Simulation summary

compound	space group	system	theory	remark	result
AlGaNSb	P3m1	-	LAK	-	D(E) averaged from about 0.2 eV below to about 0.2 eV above E_F 0.240 states/eV per atom; mean Fermi velocity ⟨v_F⟩ 5.741 10⁵ m/s
Mg4ZnHgAs4	P3m1	-	hybrid DFT (HSE06)	-	calculated bandgap 0.6 eV
Sn2PdGd	P4/nmm	-	WC	-	net magnetic moment μ 1.8 μB per atom
Sn8GeC7	P-4	-	PET-OMat-S (machine-learned potential)	-	ΔH_f 0.8 eV atom⁻¹
PdCo	Pmma	(001) biaxial strain, ε = -3%	MEAM (force field)	-	mean atomic volume 12 A^3/atom
AuCd2AlTe4	I-42m	on the lattice of AgCd2AlTe4	PBE0	-	calculated bandgap 1.8 eV
TaPb2O4	I4/mmm	lattice parameters set to Ba2TaO4 values	DFT (r2SCAN)	-	D(E) averaged from about 0.2 eV below to about 0.2 eV above E_F 0.417 states/eV per atom
ZnCu2GeSTe3	Cm	-	DFT (r2SCAN)	-	mean atomic volume 25 A^3/atom
Ba2NiO3F	P4/nmm	-	PET-OMat-S (machine-learned potential)	-	C44 34.33 GPa; Hill-averaged Poisson ratio 0.294; longitudinal wave speed c_L in a polycrystal 4.621 km s⁻¹; transverse sound velocity v_t of the polycrystalline aggregate 2.494 km s⁻¹; Debye characteristic temperature from elastic data 327.9 K
SnCd2GeP2As2	C2	-	PET-OMat-S (machine-learned potential)	-	mean atomic volume 26 A^3/atom
VO2 (vanadium(IV) oxide)	Fm-3m	-	vdW-DF2	-	net magnetic moment μ 0.3 μB per atom
Ag2PbC2O6	P-3	lattice parameters set to CaAg2C2O6 values	hybrid DFT (HSE06)	-	calculated bandgap 4.2 eV
Cu3Ni2Ru	Pm	(010) biaxial strain, ε = +1%	DFT (r2SCAN)	-	D(E) averaged from about 0.2 eV below to about 0.2 eV above E_F 1.019 states/eV per atom; energy difference ΔE with respect to the unstrained lattice 2.767 meV atom⁻¹; direction-averaged in-plane stress σ_ip (positive for tension) 3.708 GPa
IrO3	R-3c	+2% biaxial strain in the (11-20) plane	DFT (r2SCAN)	-	lattice strain Δd/d_0 of the (11-20) planes -0.816 %
Nb2O5 (niobia)	Pmma	-	TASK	-	hole eff. mass (directional harmonic avg.) 1.734 m_0
Ru3TiBa4O12	R-3m	-	MS1	doubtful: the average over energy may be far from the value at the Fermi level itself, and can even change the other way	D(E) averaged from about 0.4 eV below to about 0.4 eV above E_F 0.299 states/eV per atom; DOS spin polarization near E_F -43.04 %
Ti3ZrO8	Pm	uniaxial [010] strain of -2.4%	hybrid DFT (HSE06)	-	calculated bandgap 4.3 eV
Ga3InN4	R3m	lattice parameters set to InAl3N4 values	DFT (r2SCAN)	-	C33 445.4 GPa; C44 68.28 GPa; Hill-averaged Poisson ratio 0.334; longitudinal wave speed c_L in a polycrystal 7.168 km s⁻¹; transverse sound velocity v_t of the polycrystalline aggregate 3.578 km s⁻¹; Debye characteristic temperature from elastic data 527.4 K
Cd4SeSPo2	Ama2	-	PET-MAD-S 1.6 (machine-learned potential)	-	transverse sound velocity v_t of the polycrystalline aggregate 1.442 km s⁻¹; Debye characteristic temperature from elastic data 152.0 K
BiIn2FeO6	R3	-	DFT-PBEsol	not the ground state	ΔH_f -1.4 eV atom⁻¹
GaPt2Cr	P4/mmm	-	DFT (r2SCAN)	-	D(E) averaged from about 0.4 eV below to about 0.4 eV above E_F 0.310 states/eV per atom; G_VRH 84.29 GPa; polycrystalline Young's modulus (Hill) 220.9 GPa; maximum atom-resolved spin moment 3.603 μB; Hill-averaged Poisson ratio 0.310; longitudinal wave speed c_L in a polycrystal 4.615 km s⁻¹
C20H18	C2	+3.6% biaxial strain in the (001) plane, other dimensions held	DFT (LDA)	-	calculated lowest direct bandgap 3.204 eV
Ni2Se3	R-3	-	r2SCAN+rVV10	-	ΔH_f -0.3 eV atom⁻¹
Au2CdSiSe2Te2	Fmm2	-	SG4	without LO-TO splitting	highest phonon wavenumber at q = 0 (without LO–TO splitting) 354 1/cm
Al2Zn3Y	Cmmm	-	BEEF-vdW	-	mean atomic volume 18 A^3/atom
Al3Co2W3	P-62m	-	PBEsol+SOC	-	D(E) averaged from about 0.2 eV below to about 0.2 eV above E_F 0.649 states/eV per atom
InLaS2	R-3m	-	DFT (r2SCAN)	-	C13 28.35 GPa; C33 61.32 GPa; C44 18.43 GPa; Hill-averaged Poisson ratio 0.294; longitudinal wave speed c_L in a polycrystal 3.875 km s⁻¹; transverse sound velocity v_t of the polycrystalline aggregate 2.092 km s⁻¹
IrAg2Cl6	R-3	-	optB86b-vdW	-	mean atomic volume 22 A^3/atom
FeCr4	I4/m	-	r2SCAN-L	-	D(E) averaged from about 0.2 eV below to about 0.2 eV above E_F 0.969 states/eV per atom; DOS spin polarization near E_F 31.06 %; maximum atom-resolved spin moment 1.888 μB
MoTa2O8	Cmm2	(100) biaxial strain, ε = +1.6%	DFT (r2SCAN)	-	hole eff. mass (directional harmonic avg.) 2.494 m_0; energy difference ΔE with respect to the unstrained lattice 7.640 meV atom⁻¹; direction-averaged in-plane stress σ_ip (positive for tension) 5.535 GPa
RhScBaO6	P-31c	-	BEEF-vdW	-	D(E) averaged from about 0.4 eV below to about 0.4 eV above E_F 0.644 states/eV per atom; maximum atom-resolved spin moment 0.927 μB
C10H5ClF2As2OS	P-1	-	r2SCAN+D3(BJ)	-	mean atomic volume 14 A^3/atom